Crystal  Space group  Functional  Remark  net spin moment [Bohr magnetons per atom]
Ba₂Cu₂O₅  No. 55  r2SCAN  the magnetic order is undecided  0.0
Mn₂PN₃  No. 36  r2SCAN  -  0.0
RbLuSn₂Se₆  No. 1  r²SCAN+rVV10  -  0.0
Zn₂VO₄  No. 74  PBE  -  0.0
InSb₂Se₄Br  No. 12  r²SCAN+rVV10  -  0.0
Rb₃Mn₂As₂Cl  No. 63  r²SCAN+rVV10  -  0.0
Fe₃Cr₃O₈  No. 111  r²SCAN+U  the magnetic order is undecided  0.4
(C4H4N2)(CNBr)2  C2/m  r²SCAN+D4  -  0.0
HfBrCl2  Amm2  r²SCAN+rVV10  -  0.0
cubic spinel cadmium dichromium tetraoxide  -  r²SCAN+rVV10  -  0.0
CsCoCl₄  No. 22  r²SCAN+U  -  0.0
CoGeF8  P21/c  r²SCAN+U  the magnetic order is undecided  0.0
Fe₃Ni₃Ge₂  No. 160  r2SCAN  the magnetic order is undecided  0.0
ordered TiTa₀.₅Nb₁.₅  No. 99  PBE  -  0.0
KSnAs  No. 62  r²SCAN+rVV10  -  0.0
Cs2AuInCl6  Fm-3m  r²SCAN+rVV10  -  0.0
MnPdSn  F-43m  r2SCAN  -  1.3
ZrTeCl2  Pnma  r2SCAN  -  0.0
Gd₂Ir₁₁B₄  No. 12  r2SCAN  -  0.8
Ba₂BiO₄  No. 64  r2SCAN  -  0.0
BaPbZr₂O₆  No. 146  HSE06  -  0.0
CrTi₃O₈  No. 115  r²SCAN+U  the magnetic order is undecided  0.2
Li₃NiGa₂  No. 44  r2SCAN  -  0.0
Mn₃Mo₃O₈  No. 12  r²SCAN+U  -  0.2